RPBE gives the Σ = 17 symmetrical [1-10] tilt boundary on the (334) plane in f.c.c. copper (remark: the same calculation in r2SCAN missed its lab check; a lower structure may exist; may depend on the cell's size) a grain-boundary energy, γGB of 0.494 J/m2. DFT-r2SCAN gives the (501)[010] symmetric tilt grain boundary in θ-CuAl2 (remark: not checked against measurements; may include another fault beside the boundary) a grain-boundary energy γGB of 0.431 J/m2 and an interfacial excess volume per unit area of -0.05 Å. DFT-PBEsol predicts that the Σ19 (331)[1-10] symmetric tilt grain boundary in fcc Ir (remark: the same calculation in r2SCAN missed its lab check) has a grain-boundary energy, γGB of 1.562 J/m2. RPBE predicts that the Σ25 (534)[11-2] symmetric tilt grain boundary in rock-salt TiN (remark: not checked against measurements) has a grain-boundary energy, γGB of 2.174 J/m2. RPBE gives the Σ37 (743)[-111] symmetric tilt grain boundary in bcc Nb (remark: the same calculation in r2SCAN missed its lab check; may depend on the cell's size) a grain-boundary energy, γGB of 0.680 J/m2. RPBE gives the asymmetric 42° grain boundary (1 0 0)/(3 2 0) in δ-Ni2Si (remark: not checked against measurements; may depend on the cell's size) a grain-boundary energy γGB of 0.86 J/m2. DFT-PBEsol predicts that the Σ39 (111) twist grain boundary in fcc Rh (remark: the same calculation in r2SCAN missed its lab check) has a grain-boundary energy, γGB of 0.728 J/m2. DFT-PBEsol gives the asymmetric 48.2° grain boundary (5 -7 1)/(-1 -1 1) (Σ15) in bcc Mo (remark: not checked against measurements) a grain-boundary energy γGB of 2.11 J/m2. DFT-PBEsol gives the bcc Ta Σ33(554)[1-10] STGB (remark: the same calculation in r2SCAN missed its lab check) a grain-boundary energy, γGB of 1.530 J/m2. DFT-r2SCAN gives the (31-43) twin boundary in hcp Ti (remark: this method missed its lab check; may depend on the cell's size) a grain-boundary energy γGB of 0.69 J/m2 and an interfacial excess volume per unit area of 0.17 Å. DFT-r2SCAN predicts that the (11-26)[1-100] symmetric tilt grain boundary in hcp Re (remark: this method missed its lab check) has a grain-boundary energy γGB of 1.587 J/m2 and an interfacial excess volume per unit area of 0.16 Å. RPBE gives the Σ13 (31-40) twin boundary in WC-type WC (remark: not checked against measurements) a grain-boundary energy, γGB of 3.033 J/m2.